DFT results

## 4H-SiC [P63mc], vacancy of Si next to interstitial F, 4H polytype, charge -1, spin 1, on the hexagonal site of Si, about Cs symmetry, nucleus: Si with 4 C at 1.82 to 1.90 Å, 1.82 Å from the atom with the most spin, mean of 4 alike
hybrid DFT (HSE06) results
remark: the isotropic part lacks core polarization
²⁹Si HFC A$_{xx}$ (principal value of smallest magnitude): 12.3 MHz
median-magnitude eigenvalue of A(²⁹Si): 12.6 MHz
largest-magnitude principal value of the ²⁹Si hyperfine tensor: 13.2 MHz

## diamond cubic Si [Fd-3m], Cu on Si's site, charge 0, spin 1/2, about Cs symmetry, nucleus: Si with 1 Cu at 2.28 Å and 3 Si at 2.32 to 2.37 Å, 3.8 Å from the atom with the most spin
hybrid DFT (HSE06) results
remark: not the lowest state that a search found; not HSE06's ground state; may be spin-contaminated; sensitive to the k-mesh; rough, as it's sensitive to the k-mesh; the isotropic part lacks core polarization
²⁹Si HFC A$_{xx}$ (principal value of smallest magnitude): -50.6 MHz
median-magnitude eigenvalue of A(²⁹Si): -52.4 MHz
largest-magnitude principal value of the ²⁹Si hyperfine tensor: -93.9 MHz